At the DFT (PBEsol) level, Ta2YSi2C (space group P4/mmm, no. 123) shows a resistivity–mean free path product in the basal plane of 16.29 10⁻¹⁶ Ω m², a ρλ along the c-axis of 32.60 10⁻¹⁶ Ω m², a ν_VRH of 0.282, a longitudinal wave speed cL in a polycrystal of 5.750 km/s, an aggregate shear-wave velocity VS of 3.169 km/s and an elastic Debye temperature θD of 413.1 K. At the DFT (r2SCAN) level, ordered Hf0.5Zr0.5Mo (space group P4/mmm, no. 123) (in the HfTaMo2 lattice) shows a resistivity–mean free path product in the basal plane of 4.287 10⁻¹⁶ Ω m² and a ρλ along the c-axis of 4.194 10⁻¹⁶ Ω m². At the DFT (r2SCAN) level, AuZr3 (space group P4/mmm, no. 123) shows a resistivity–mean free path product in the basal plane of 17.31 10⁻¹⁶ Ω m² and a ρλ along the c-axis of 27.16 10⁻¹⁶ Ω m². At the DFT (r2SCAN) level, ordered TiIn0.5Ga0.5 (space group P4/mmm, no. 123) (in the Ti2InAl lattice) shows a resistivity–mean free path product in the basal plane of 9.231 10⁻¹⁶ Ω m² and a ρλ along the c-axis of 45.90 10⁻¹⁶ Ω m². According to DFT (r2SCAN), RhZn2Ga (space group P4/mmm) (on the lattice of RhCu2Ga) has a resistivity–mean free path product in the basal plane of 8.009 10⁻¹⁶ Ω m² and a ρλ along the c-axis of 7.802 10⁻¹⁶ Ω m². According to DFT (r2SCAN), fcc Pt (+1% [111] uniaxial strain) has a resistivity–mean free path product in the basal plane of 3.484 10⁻¹⁶ Ω m², a ρλ along the c-axis of 3.749 10⁻¹⁶ Ω m², a strain energy per atom of 0.705 meV per atom and a uniaxial tensile stress (negative in compression) of 1.659 GPa. At the DFT (PBEsol) level, AlCuZr (space group P63/mmc, no. 194) shows a resistivity–mean free path product in the basal plane of 15.70 10⁻¹⁶ Ω m², a ρλ along the c-axis of 7.527 10⁻¹⁶ Ω m², a ν_VRH of 0.280, a longitudinal wave speed cL in a polycrystal of 5.888 km/s, an aggregate shear-wave velocity VS of 3.255 km/s and an elastic Debye temperature θD of 424.5 K. At the DFT (PBEsol) level, PdNbSi (space group P63/mmc, no. 194) shows a resistivity–mean free path product in the basal plane of 17.77 10⁻¹⁶ Ω m², a ρλ along the c-axis of 14.19 10⁻¹⁶ Ω m², a ν_VRH of 0.343, a longitudinal wave speed cL in a polycrystal of 5.989 km/s, an aggregate shear-wave velocity VS of 2.929 km/s and an elastic Debye temperature θD of 397.7 K. At the DFT (r2SCAN) level, ZnNiSb2 (space group P-3m1) shows a resistivity–mean free path product in the basal plane of 14.71 10⁻¹⁶ Ω m² and a ρλ along the c-axis of 17.03 10⁻¹⁶ Ω m². According to DFT (PBEsol), Lu2SbTe (space group R3m, no. 160) (in the Y2SbTe lattice) has a resistivity–mean free path product in the basal plane of 17.83 10⁻¹⁶ Ω m² and a ρλ along the c-axis of 56.90 10⁻¹⁶ Ω m². At the DFT (r2SCAN) level, ZrSc2Al (space group P4/mmm, no. 123) shows a resistivity–mean free path product in the basal plane of 11.81 10⁻¹⁶ Ω m² and a ρλ along the c-axis of 23.06 10⁻¹⁶ Ω m². According to DFT (r2SCAN), GaRh2Ti (space group P4/mmm, no. 123) has a resistivity–mean free path product in the basal plane of 13.64 10⁻¹⁶ Ω m² and a ρλ along the c-axis of 7.523 10⁻¹⁶ Ω m². At the DFT (PBEsol) level, AlW2V3 (space group P4/mmm, no. 123) shows a resistivity–mean free path product in the basal plane of 13.52 10⁻¹⁶ Ω m², a ρλ along the c-axis of 18.15 10⁻¹⁶ Ω m², a ν_VRH of 0.318, a longitudinal wave speed cL in a polycrystal of 5.534 km/s, an aggregate shear-wave velocity VS of 2.857 km/s and an elastic Debye temperature θD of 393.5 K. At the DFT (r2SCAN) level, AgPtNiZn (space group I-4m2) shows a resistivity–mean free path product in the basal plane of 8.507 10⁻¹⁶ Ω m² and a ρλ along the c-axis of 9.127 10⁻¹⁶ Ω m². According to DFT (r2SCAN), AlInPdBa (space group R3m, no. 160) has a resistivity–mean free path product in the basal plane of 12.16 10⁻¹⁶ Ω m². According to r²SCAN+D3(BJ), ZrHfO (space group P3m1, no. 156) has a resistivity–mean free path product in the basal plane of 24.33 10⁻¹⁶ Ω m² and a ρλ along the c-axis of 12.55 10⁻¹⁶ Ω m².